When gaseous CoCp(CO)2 is calculated with PBE0-D3(BJ), the dipole moment is 2.56 D, the HOMO energy is -6.10 eV, the calculated HOMO-LUMO gap is 5.17 eV, the zero-point energy is 269.0 kJ/mol and the standard entropy at 298 K is 399 J/(mol K). When an isolated Be⁰–Rb⁰ atom pair (lowest-energy state found, classical scattering from the repulsive branch, Rb incident on Be at rest, as a function of laboratory energy) is calculated with scalar-relativistic r2SCAN (remark: not checked against measurements), the nuclear stopping cross section (at 1048 eV) is 441 eV Å², the nuclear stopping cross section (at 3145 eV) is 654 eV Å², the nuclear stopping cross section (at 10484 eV) is 916 eV Å² and the nuclear stopping cross section (at 31451 eV) is 1050 eV Å². When Zr at the coincidence interface of Cu(111) with Ta-terminated trigonal Ta2N(0001) (one solute atom per 0.72 nm², matched at 13:9 surface cells, rotated by 13.9°, Ta2N strained by -1.2% and -1.2%) is calculated with RPBE (remark: the same calculation in r2SCAN missed its lab check; an idealized interface, with no sites tried inside the Ta2N; the conductor would break within itself first), the Rice-Wang change in the work of separation per solute atom (negative if embrittling) (solute on the Cu fracture surface) is 0.42 eV. When the band of the P-H stretch of PH2 bonded to Si (2 modes per cell) at the reacting site after the step PH3(g) → PH2* + H* (at the two atoms of one dimer (bare Si and bare Ge)) on bare Si(001)-2×1 (in-plane cell area of 2.4 nm²) is calculated with r2SCAN+rVV10 (remark: the product may have lower forms), the harmonic wavenumber of the band's lowest mode is 2334 cm-1 and the harmonic wavenumber of the band's highest mode is 2355 cm-1.